DFT results

Ta6Mo2Rh [C2/m]
functional: DFT-r2SCAN
average Bader volume of Ta: 16.2 Å3
average Bader volume of Mo: 17.6 Å3
average Bader volume of Rh: 19.4 Å3